When a hydroxyl's O at interstitial H (charge +1) in low-density amorphous structure of InGaZnO$_{4}$ at 5.53 grams per cubic centimetre is calculated with r²SCAN with half a core hole (remark: such values missed their lab check; a learned potential made the glass; some sites aren't minima in HSE06; some sites include a lasting rearrangement of the glass), the shift of the centroid of the O K-edge absorption (relative to the same atom without the defect, mean over 37 sites) is 1.35 eV, the shift of the centroid of the O K-edge absorption (relative to the same atom without the defect, lowest of 37 sites) is 0.97 eV, the shift of the centroid of the O K-edge absorption (relative to the same atom without the defect, highest of 37 sites) is 1.77 eV, the scatter (1σ) of the shift of the centroid of the O K-edge absorption (over 37 sites) is 0.22 eV, the shift of the centroid of the O K-edge absorption (relative to the same atom without the defect, mean over the 7 sites where it's bonded to 1 Ga and 2 Zn) is 1.17 eV and the shift of the centroid of the O K-edge absorption (relative to the same atom without the defect, mean over the 6 sites where it's bonded to 2 In) is 1.48 eV. We ran r²SCAN with a full core hole on the O atom (of those within 4 Å) whose 1s level changes most at an O vacancy (charge +2) in amorphous Ga2O3 (remark: such values missed their lab check; a learned potential made the glass; some sites aren't minima in HSE06; some sites include a lasting rearrangement of the glass) and found that its shift of the centroid of the O K-edge absorption (relative to the same atom without the defect, mean over 39 sites) is -0.18 eV, its shift of the centroid of the O K-edge absorption (relative to the same atom without the defect, lowest of 39 sites) is -1.09 eV, its shift of the centroid of the O K-edge absorption (relative to the same atom without the defect, highest of 39 sites) is 0.55 eV, its scatter (1σ) of the shift of the centroid of the O K-edge absorption (over 39 sites) is 0.31 eV, its shift of the centroid of the O K-edge absorption (relative to the same atom without the defect, mean over the 34 sites where it's bonded to 3 Ga) is -0.14 eV and its shift of the centroid of the O K-edge absorption (relative to the same atom without the defect, mean over the 3 sites where it's bonded to 4 Ga) is -0.57 eV.